First-principles data

[r²SCAN] Ba3IrC3N3 (P63/m, hexagonal): mean phonon frequency (Ba) = 87 cm-1, mean phonon frequency (Ir) = 131 cm-1, mean phonon frequency (C) = 716 cm-1, mean phonon frequency (N) = 490 cm-1
[r2SCAN + SOC] Cu3VTeS3 (R3m), electrons (remark: The undoped crystal's own electrons and holes change the coefficient by 10 μV/K or more up to 10¹⁸ per cm³ at 600 K and up to 10¹⁹ at 900 K, and the second set's often at heavier doping and lower temperature too. Those values, of which some even have their sign reversed, hang on the gap, and on giving electrons and holes the same relaxation time. r2SCAN usually makes a gap too narrow. HSE06 gives these bands a gap of 1.56 eV): Seebeck coefficient at 600 K (doping 1e+18 per cm³) = -764 μV/K, Seebeck coefficient at 600 K (doping 1e+19 per cm³) = -581 μV/K, Seebeck coefficient at 600 K (doping 1e+20 per cm³) = -384 μV/K, Seebeck coefficient at 600 K (doping 1e+21 per cm³) = -195 μV/K
[r²SCAN] AlCs3Ge2O7 (C2/c, monoclinic): strongest Raman line = 816 cm-1, strongest Raman line percent of area = 15, strongest Raman line efficiency = 32 ×10⁻⁹ per cm per sr, total Raman efficiency = 210 ×10⁻⁹ per cm per sr, mean electronic permittivity = 2.71
[r2SCAN+U] Ga2CoO4 (Imma, orthorhombic), T = 300 K: lattice thermal conductivity = 28 W/(m K), isotopically pure lattice thermal conductivity = 28 W/(m K), lattice thermal conductivity in 100 nm grains = 12 W/(m K), lattice thermal diffusivity = 9.2 mm²/s, isochoric heat capacity = 3.06 MJ/(m³ K), heat capacity weighted anharmonic linewidth percent of frequency = 1.3 [experiment: Ga2CoO4 (spinel, Fd-3m): thermal conductivity 13.4 W/(m K) (single crystal, 298 K)]
[r2SCAN+rVV10] BaSrAg2P2 (P-3m1): mean on site force constant (Ba) = 70 N/m, mean on site force constant (Sr) = 71 N/m, mean on site force constant (Ag) = 72 N/m, mean on site force constant (P) = 93 N/m
[HSE06 + SOC] BaSi2 (P4332), holes: Seebeck coefficient at 900 K (doping 1e+18 per cm³) = 157 μV/K, Seebeck coefficient at 900 K (doping 1e+19 per cm³) = 187 μV/K, Seebeck coefficient at 900 K (doping 1e+20 per cm³) = 211 μV/K, Seebeck coefficient at 900 K (doping 1e+21 per cm³) = 63 μV/K
[r²SCAN] GaInZnSeS3 (P1, triclinic): formation energy = -0.83 eV per atom
[r²SCAN] Be2ZnSe3 (Cc, monoclinic) (remark: signs depend on the cell's orientation): piezoelectric stress coefficient (e11) = -0.12 C/m², piezoelectric stress coefficient (e12) = 0.11 C/m², piezoelectric stress coefficient (e13) = 0.00 C/m², piezoelectric stress coefficient (e15) = -0.08 C/m², piezoelectric stress coefficient (e24) = -0.07 C/m², piezoelectric stress coefficient (e26) = 0.10 C/m²